Simulation summary

Task: estimate the HSEsol result for a sheet of HgZnBr4 (on the lattice of CdZnBr4).
Answer: computed band gap 3.04 eV

Q: What does r²SCAN give for monoclinic Nb2AsP in Cm, monoclinic (-4.5% uniaxial strain along [100])?
A: The volume is 16.4 Å^3/atom.

Task: estimate the r²SCAN result for LaLuO3 in P-3m1 (remark: doubtful: it includes the strain energy of another functional's geometry).
Answer: enthalpy of formation -3.79 eV/atom

Q: What does PBE give for tetragonal Sr5Ge3H in I4/mcm, tetragonal (on the lattice of Ca5Ge3H)?
A: The computed band gap is 0.00 eV.

Q: What does PBEsol give for monoclinic Ga4InP3As2 in Cm, monoclinic?
A: The harmonic average of the effective mass of holes over crystal directions is 0.143 mₑ.

Q: What does SevenNet-l3i5 (machine-learned potential) give for CaBe2Ge2-type SrPt2As2?
A: The volume is 20.5 Å^3/atom.

Task: estimate the MACE-MPA-0 (machine-learned potential) result for InGaAsSb in R3m (+1% biaxial strain in the (10-10) plane).
Answer: volume 30.5 Å^3/atom

Task: estimate the PBEsol result for tetragonal Mg4SSeTe2 in P-42m, tetragonal (+0.5% biaxial strain in the (001) plane).
Answer: unit-cell parameter a 6.161 Å, lattice constant c 6.025 Å, crystallographic density Dx 3.366 g/cm3, mean nearest-neighbour (NN) spacing 2.576 Å, shortest Mg–neighbor distance in the first coordination shell 2.499 Å and longest center-to-vertex distance in the Mg coordination polyhedron 2.755 Å

Task: estimate the PBEsol result for orthorhombic In2AuSb3 in Imm2, orthorhombic.
Answer: Debye temperature from elastic constants 103.4 K

Q: What does SevenNet-0+D3(BJ) (machine-learned potential) give for trigonal Bi4Sb2Te5Se in P3m1, trigonal?
A: The bulk modulus B is 41 GPa.

Task: estimate the PBEsol result for orthorhombic CoPtPdZn in Pmm2, orthorhombic (-2% biaxial strain in the (100) plane).
Answer: net spin moment 0.57 Bohr magnetons per atom

Q: What does r²SCAN give for rhombohedral MnFe2CoNi12 in R-3m, rhombohedral?
A: The net spin moment is 1.28 Bohr magnetons per atom.